First-principles data

AgTe5 in P-1; optB86b-vdW; formation energy per atom 0.1 eV per atom
orthorhombic Mg3Hg12NiSe16 in #42; r2SCAN+rVV10; formation energy per atom -0.4 eV per atom